First-principles data

Sc3Pd2Ni intermetallic (P-3m1, #164), (10-10) facet, 3.9 Å thick by r2SCAN+rVV10 → calculated bandgap 0.0 eV